r²SCAN+rVV10 predicts that a metal-ferroelectric-metal stack of (111)-oriented Pca2_1 HfO2 and Cr(111) electrodes at zero bias (6 cation planes thick, bcc Cr strained to fit the film, abrupt single-domain model, polarization counted from cubic fluorite, at the interface that the polarization points toward) (remark: not checked against measurements; the electrode is strained by up to 5.6%) has a number of contacts per unit area between film O and electrode Cr atoms of 8.9 per nm², a min. contact length (film O to electrode Cr) of 1.84 Å, a ⟨d⟩ of O(film)–Cr(electrode) contacts of 1.97 Å, a number of contacts per unit area between film Hf and electrode Cr atoms of 31.2 per nm², a min. contact length (film Hf to electrode Cr) of 2.74 Å and a ⟨d⟩ of Hf(film)–Cr(electrode) contacts of 3.27 Å.